First-principles data

Task: estimate the r2SCAN result for Hf4NiSi (P4/mcc).
Answer: elongation ratio of the Wulff shape 1, degree of flatness of the equilibrium particle shape 1.013, mean specific surface energy of the Wulff polyhedron 2.11 J m-2, formation energy of a 5 nm nanoparticle -0.224 eV atom⁻¹ and ECS sphericity 0.97

Q: What does r2SCAN give for lanthanum oxytelluride (I4/mmm)?
A: The elongation ratio of the Wulff shape is 1, the degree of flatness of the equilibrium particle shape is 1.35, the mean specific surface energy of the Wulff polyhedron is 0.72 J m-2, the formation energy of a 5 nm nanoparticle is -3.167 eV atom⁻¹, the ECS sphericity is 0.90 and the area fraction of {001} facets in the Wulff shape is 7 %.

Task: estimate the r2SCAN+rVV10 result for AgMg2AlS4 (I-42m).
Answer: elongation ratio of the Wulff shape 1.08, degree of flatness of the equilibrium particle shape 1, proportion of the equilibrium particle surface occupied by the dominant facet type 42 %, mean specific surface energy of the Wulff polyhedron 0.78 J m-2, formation energy of a 5 nm nanoparticle -1.147 eV atom⁻¹ and ECS sphericity 0.94

Task: estimate the r2SCAN result for KSrBi2O6 (I-42m).
Answer: elongation ratio of the Wulff shape 1.11 and degree of flatness of the equilibrium particle shape 1

Q: What does r2SCAN give for Ra3CaO4 (C2/m)?
A: The elongation ratio of the Wulff shape is 1.26, the degree of flatness of the equilibrium particle shape is 1.04, the mean specific surface energy of the Wulff polyhedron is 0.37 J m-2 and the formation energy of a 5 nm nanoparticle is -2.529 eV atom⁻¹.

Task: estimate the r2SCAN+rVV10 result for Ag2MgSiTe4 (I-42m) (remark: with most of the surface rearranged).
Answer: elongation ratio of the Wulff shape 1, degree of flatness of the equilibrium particle shape 1.235, mean specific surface energy of the Wulff polyhedron 0.40 J m-2, formation energy of a 5 nm nanoparticle -0.192 eV atom⁻¹ and ECS sphericity 0.91

Q: What does r2SCAN+rVV10 give for Ba3Sc(CO3)F7 (Cmcm)?
A: The elongation ratio of the Wulff shape is 1.005, the degree of flatness of the equilibrium particle shape is 1.03, the proportion of the equilibrium particle surface occupied by the dominant facet type is 52 %, the mean specific surface energy of the Wulff polyhedron is 0.61 J m-2, the formation energy of a 5 nm nanoparticle is -3.634 eV atom⁻¹ and the ECS sphericity is 0.93.

Q: What does r2SCAN+rVV10 give for lanthanum monogermanide (Pnma)?
A: The elongation ratio of the Wulff shape is 1.11, the degree of flatness of the equilibrium particle shape is 1.07, the proportion of the equilibrium particle surface occupied by the dominant facet type is 36 %, the mean specific surface energy of the Wulff polyhedron is 1.015 J m-2, the formation energy of a 5 nm nanoparticle is -0.729 eV atom⁻¹ and the ECS sphericity is 0.93.

Q: What does r2SCAN+rVV10 give for Cd2Ge2As3N (C2)?
A: The elongation ratio of the Wulff shape is 1.01, the degree of flatness of the equilibrium particle shape is 1.121, the proportion of the equilibrium particle surface occupied by the dominant facet type is 24 %, the mean specific surface energy of the Wulff polyhedron is 0.81 J m-2, the formation energy of a 5 nm nanoparticle is 0.088 eV atom⁻¹ and the ECS sphericity is 0.95.

Q: What does r2SCAN give for Hf2Si (I4/mcm)?
A: The elongation ratio of the Wulff shape is 1, the degree of flatness of the equilibrium particle shape is 1.04, the mean specific surface energy of the Wulff polyhedron is 2.303 J m-2, the formation energy of a 5 nm nanoparticle is -0.455 eV atom⁻¹ and the ECS sphericity is 0.96.

Task: estimate the r2SCAN result for La4B6O15 (C2/c).
Answer: elongation ratio of the Wulff shape 1.398, degree of flatness of the equilibrium particle shape 1.3, proportion of the equilibrium particle surface occupied by the dominant facet type 36 %, mean specific surface energy of the Wulff polyhedron 0.83 J m-2, formation energy of a 5 nm nanoparticle -3.099 eV atom⁻¹ and ECS sphericity 0.86

Task: estimate the r2SCAN result for Ni2PdTe4 (Fd-3m) (remark: with most of the surface rearranged).
Answer: elongation ratio of the Wulff shape 1, degree of flatness of the equilibrium particle shape 1, mean specific surface energy of the Wulff polyhedron 0.489 J m-2, formation energy of a 5 nm nanoparticle -0.181 eV atom⁻¹ and ECS sphericity 0.97